Calculated properties

formula  symmetry  system  theory  result
monoclinic LuY₂LaO₆  Pm  neutral Y vacancy (4-fold site), 30-atom simulation cell  DFT (PBE)  total spin magnetic moment of the cell 3 μ_B; highest spin moment of any atom 0.489 μ_B
Rh (rhodium)  -  (001) thin film, thickness of about 12 Å, with substitution of the outermost Rh by Pt  PBE+SOC  E_vac − E_F 5.5 eV
(0 1 0)-oriented monoclinic Ge₂SeTe surface  Cm  film thickness 4.0 Å  DFT-LDA  calculated minimum direct band gap 1.107 eV
monoclinic Sn₃Ge₃SeS₂Te₃  Cm  -  DFT (PBEsol)  polycrystalline shear wave velocity 2.185 km/s; Debye temperature from elastic constants 244.7 K
NiPt  R-3m  (11-20) surface, 5.3 Å film  DFT-LDA  nearest-neighbor distance averaged over all atoms 2.468 angstrom; film thickness (nucleus to nucleus) 3.937 angstrom; min. internuclear distance 2.434 angstrom
(101̄0)-oriented NiAs-type chromium antimonide surface  -  film thickness 3.5 Å  DFT-LDA  E_vac − E_F 4.9 eV
(112̄0)-oriented hexagonal WSiC₂ surface  P6₃mc  film thickness 6.2 Å  DFT (PBE)  E_vac − E_F 4.7 eV
(0 0 1)-oriented orthorhombic Fe₂MoB₄ surface  Immm  film thickness 12.5 Å  DFT (PBEsol)  N(E) within ~0.2 eV of E_F 0.505 states/eV per atom; near-E_F spin polarization -46.86 %; highest spin moment of any atom 1.627 μ_B